With r2SCAN+SOC, we obtain for a Hf4CuGa(101) slab (P4/mcc) (d_slab = 4.0 Å) a N(E) within ~0.2 eV of EF of 0.949 states/eV per atom.
Calculations on a neutral Ba vacancy in BaMg2Sb2 (I4/mmm) (45-atom cell, from the pure elements) with PBEsol (remark: doubtful) yield an E_f of 3.45 eV.
With HSE06, we obtain for a Rb2TeO2F4(101) slab (I4/m) (d_slab = 20.4 Å) a theoretical band gap of 5.39 eV.
Calculations on a K2Ag2GeSe4(010) slab (Fddd) (d_slab = 10.2 Å) with HSE06 yield an EA of 3.36 eV.